Q: What does mBEEF give for CsRbCd₂OSe₂ [P1̄] (remark: doubtful: it includes the strain energy of another functional's geometry)?
A: The mixing energy relative to Cs₂Cd₂OSe₂ and Rb₂Cd₂OSe₂ in the C2/m structure is 3.063 meV per atom.